Computed values

With r2SCAN with HSE06 band edges, we obtain for the TaNi2Ga/CdS(10-10) interface (remark: this method failed its lab check) an Ec − EF at the interface of 0.59 eV and an EF − Ev at the interface of 1.58 eV.
Calculations on Y on CdTe(001) with r2SCAN with HSE06 band edges (remark: this method failed a lab check: a barrier's change between two contacts on one III–V crystal; this method failed a lab check: a barrier's change between two nitrides or other such compounds on Si or Ge) yield an Ec − EF at the interface of -0.13 eV and an EF − Ev at the interface of 1.37 eV.